DFT results

1. ordered Ta0.25Nb0.75C (#187): PET-OMAD-S (machine-learned potential) bulk modulus 234 GPa
2. HgZn5Se3Te3 (#156): PBEsol bulk modulus 53 GPa
3. Fe2Pt3Ni3 (P4mm): EAM (force field) bulk modulus 187 GPa
4. wurtzite AlN (P63mc): SevenNet-0+D3(BJ) (machine-learned potential) bulk modulus 199 GPa; vs observed: bulk modulus 209 GPa (wurtzite, ultrasonics)
5. GaSb-I: rev-vdW-DF2 bulk modulus 43 GPa; vs observed: bulk modulus 56.5 GPa
6. SiSb (Fm-3m): PET-OMat-S (machine-learned potential) bulk modulus 69 GPa
7. ordered In0.125Ga0.25Al0.625N (#111): PET-OMat-S (machine-learned potential) bulk modulus 175 GPa
8. ScSn2TaO6 (#38): MACE-MPA-0 (machine-learned potential) bulk modulus 91 GPa
9. GaAlNP (#25): r2SCAN bulk modulus 128 GPa
10. Ti2Si3C5 (#156): PBEsol bulk modulus 197 GPa
11. RbLuAsI (R3m): MACE-MPA-0 (machine-learned potential) bulk modulus 16 GPa
12. Mg (#166): MEAM (force field) bulk modulus 37 GPa; vs observed: Mg (P63/mmc): bulk modulus 36.9 GPa (extrapolated to 0 K)
13. ordered Zr0.5Ti0.5N (#123): PET-MAD-S 1.6 (machine-learned potential) bulk modulus 241 GPa
14. VOTe (Pmn21): PET-OMat-S (machine-learned potential) (remark: doubtful: it relaxed to a cell whose proportions differ from the given one's by over 8%) bulk modulus 28 GPa
15. NbTe4 (#124): r2SCAN bulk modulus 38 GPa
16. YP (#225): PBE bulk modulus 86 GPa
17. Cu (#225): r2SCAN bulk modulus 164 GPa; vs observed: bulk modulus 140 GPa (cold-drawn)
18. SrCaNb2O6 (P4/mmm): PBE bulk modulus 176 GPa
19. GeTiO3 (Pm-3m): PBE bulk modulus 180 GPa
20. pyrite PtP2: PBE bulk modulus 177 GPa
21. WAl2NbCo8 (#156): PET-OMat-S (machine-learned potential) bulk modulus 201 GPa
22. quaternary Heusler CrFeCoGa (F-43m): PET-OMat-S (machine-learned potential) bulk modulus 125 GPa
23. ordered Ta0.5Nb0.5 (#221): PBE bulk modulus 183 GPa
24. WO3 (#129): PBEsol bulk modulus 188 GPa; vs observed: WO3 (P21/c): bulk modulus 27 GPa